The band of the Si-O stretch of O bonded to Hf and Si (one mode per cell) at the reacting site after the step O-H* + Hf(MeCp)2Me(OMe) → O-Hf(MeCp)2(OMe)* + CH4 on low-cristobalite SiO₂(101) (single-silanol coverage: 4.9 nm⁻²) (1.6 nm² cell) was studied in r2SCAN+rVV10 (remark: such values missed their lab check in r2SCAN+rVV10; the product may have lower forms), where its harmonic frequency ω equals 1030 cm⁻¹.